First-principles data

Q: What does DFT-r2SCAN give for Sc₆GeS₄ (Cmcm)?
A: The net magnetization is 0.00 μB per atom.

Q: What does DFT (LDA) give for rocksalt LaSb?
A: The shear modulus of elasticity is 33 GPa and the tensile modulus is 84 GPa.

Task: estimate the DFT-HSE06 result for ordered In₁.₅Ga₀.₅O₃ (R3̄).
Answer: formation enthalpy -1.69 eV atom⁻¹

Q: What does DFT-HSE06 give for Tl₂PdBr₄ (P4/mmm)?
A: The theoretical smallest direct band-gap energy E_g,dir is 2.04 eV.

Task: estimate the DFT-r2SCAN result for BaCrReO₆ (P312).
Answer: compression modulus 97 GPa

Task: estimate the DFT-r2SCAN result for YNi6Si4 (P-6m2).
Answer: ρ_calc 6.72 g cm⁻³, formation energy ΔE_cp relative to the most competing phases 4 meV per atom, energy of cohesion 5.29 eV atom⁻¹ and DOS at E_F 0.50 per eV per atom

Task: estimate the the study of a defect in DD-RSH-CAM (with r2SCAN's lattice and size correction) result for Alᵢ in α-ZnP₂ (P4₃2₁2).
Answer: DD-RSH-CAM depth of the defect's deepest level from the nearer band edge 0.46 eV

Q: What does DFT-r2SCAN give for Ag2HgSiSeS3 (Cm)?
A: The acceptor ionisation energy in the hydrogen-like model is 124.1 meV, the a_B* of a hydrogen-like acceptor is 4.5 Å, the hydrogenic donor binding energy is 15.3 meV, the donor Bohr radius is 35.1 Å and the static relative permittivity ε_r screening a point charge is 13.5.

Task: estimate the r2SCAN+rVV10, with faces that a learned potential relaxed and DFT didn't result for Zn3Te2Se (Cc).
Answer: formation energy of a 5 nm nanoparticle from MLIP-relaxed slabs (no DFT relaxation) -0.517 eV atom⁻¹

Q: What does DFT-r2SCAN give for double perovskite Sr₂AlTaO₆?
A: The volume is 11.8 Å³/atom.

Q: What does DFT-r2SCAN give for CePt₃Al₂ (P6/mmm) (remark: the magnetic order is undecided)?
A: The net magnetization is 0.17 μB per atom.

Task: estimate the DFT-r2SCAN result for Mg₂GaSbN₄ (Pc).
Answer: volume 12.9 Å³/atom